- rhombohedral graphite (carbon) (R3̄m, No. 166), nanosheet, 3 ML: LDA cleavage energy 0.13 J m-2
- Ge1 O8 Si1 Sn2 (P2/m, No. 10): GGA-PBEsol hole effective mass (harmonic mean over directions) 1.371 m_e, modulus of rigidity (Hill average) 115.3 GPa, Young's modulus (Voigt–Reuss–Hill average) 295.4 GPa, highest Γ-point phonon frequency of the simulation cell 835.2 cm^-1, enthalpy of mixing ΔH_mix from the P2/m end members GeSi₃O₈ and GeSn₃O₈ 65.59 meV atom⁻¹
- C1 Ge3 Si4 (P4̄3m, No. 215), point defect Al_Si, sublattice concentration 1/16: SevenNet-0 (machine-learned potential) energy of substitution -0.14 eV
- Al2 Pd1(111) slab (Fm3̄m, No. 225), film thickness 17.2 Å: LDA (VWN) mean density of states in a window of roughly ±0.2 eV centred on EF 0.394 states/eV per atom
- C4 Nb1 Si3 (P3m1, No. 156): optB88-vdW mean density of states in a window of roughly ±0.4 eV centred on EF 0.304 states/eV per atom
- titanium disulfide (TiS₂) (P3̄m1, No. 164), neutral point defect v_Ti, S-rich limit, 27-atom supercell: PBE+D3(BJ) defect formation energy 3.08 eV
- Ag3 Ir3 Mo2 W4 (Pm, No. 6), neutral point defect v_Mo (next to 4 Ag, 4 Ir, 1 Mo and 3 W), 24-atom host supercell: GGA-PBEsol mean density of states in a window of roughly ±0.4 eV centred on EF 0.663 states/eV per atom
- TaNbN2 (P-6m2), (11-20) surface, 10.3 Å film: GGA-PBE workfunction 3.94 eV
- Ni1 Si1 V1 (F4̄3m, No. 216), neutral point defect Ni_V, 24-atom host supercell: GGA-PBE total spin magnetic moment of the cell 2.786 μB, largest single-site spin moment (m_max) 0.498 μB
- In1 La2 Ni2(100) slab (P4/mbm, No. 127), film thickness 7.5 Å: GGA-PBE (remark: doubtful: it includes the strain energy of another functional's geometry) E_surf 1.06 J m-2
- MnAs (Pnma), (100) surface, 8.1 Å film: GGA-PBEsol calculated electronic band gap 0.00 eV; vs observed: bulk MnAs (P63/mmc): band gap = 0 eV (metallic, no gap)
- Ba4 In2 S5 Te2 (P4/mbm, No. 127): PBE0@PBE calculated Eg^dir 3.589 eV
- NbWSi4 (Cmmm), (100) surface, 6.8 Å film: GGA-PBEsol calculated electronic band gap 0.00 eV
- C1 Mo3 N3 Nb1 (P3m1, No. 156), neutral point defect Nb_Mo (site 1 of 3), pure-element reservoirs, 32-atom supercell: rev-vdW-DF2 (remark: doubtful: it includes the strain energy of another functional's geometry) defect formation energy -1.51 eV
- Al3 As3 Ga3 P2 Sb1 (P31m, No. 157): r²SCAN density 4.232 g/cm3, average nearest-neighbor distance ⟨dNN⟩ 2.425 Å, lattice parameter a 6.930 Å, unit-cell edge length c 6.591 Å, mean bond length at the Sb site for 4-fold coordination 2.636 Å, mean bond length at the P site for 4-fold coordination 2.379 Å
- C2 Si1(112̄0) slab (P3m1, No. 156), film thickness 8.8 Å: GGA-PBEsol electron affinity (EA) 4.89 eV